formula; symmetry; case; method; remark; 3D migration barrier [eV]; highest saddle-point energy for solute jumps, relative to the most stable solute–vacancy pair [eV]
RuSi; Pm-3m; Nb migration by the vacancy mechanism, on Ru's site, paired with a vacancy of Ru; RPBE on r2SCAN geometries; "not checked against measurements; an upper bound; activation energies built on it missed their lab check"; 3.02; 2.11